Calculated properties

[r²SCAN] Ta at the Σ7 (21-30)[0001] symmetric tilt grain boundary in hcp Ru, substituting for Ru 1.1 Å from the boundary plane, one solute atom per 0.61 nm² (remark: this method missed its lab check): dopant or impurity segregation energy, bulk Ru substitutional site as zero (negative if trapped) = -0.46 eV